{"compound": "RuAl(110) (clean surface)", "system": "Si atom (in C4H11NSi; bonded to H and N, and to 2 Ru and Al of the surface) of reacted SiH3(NEt2) (split into C4H11NSi (on Al and Ru) and 2 × H (on Ru)), coverage 1.00 × 10¹⁴ cm⁻²", "method": "RPBE ΔSCF on r²SCAN+rVV10 geometries", "remark": "its lab check passed, but had no case like this; other products may be lower", "Si 2p3/2 core-electron binding energy (CEBE) from EF on a scale anchored to one measured line [eV]": 99.34}